Calculated properties

compound  system  method  lowest direct r2SCAN+G0W0 bandgap [eV]  energy difference between the lowest direct and fundamental quasiparticle gaps (G₀W₀, r²SCAN starting point) [eV]
rosiaite-type SrSb2O6  start: r²SCAN  G0W0@r²SCAN  5.95  0.27